Formula & System & Functional & Remark & Smallest bonded Ga–O distance [Å] & Longest Ga-O bond distance [Å] & Substrate–adsorbate bond distance d(Ga–Cl) [Å] \\
\hline
non-crystalline InGaZnO$_4$ carrying 6.9 OH per nm² of surface & surface Ga atom (bonded to 3 O, and to Cl of the adsorbate; 1.1 Å below the adsorbate-free surface's top heavy atom) beside reacted MoO2Cl2 (split into ClMoO2 (on O) and Cl (on Ga)), adsorption density 0.86 nm⁻² & r²SCAN+rVV10 & one small patch, and a learned potential made the glass; the surface is metastable, as it has a lower form; other products may be lower & 1.82 & 1.90 & 2.18 \\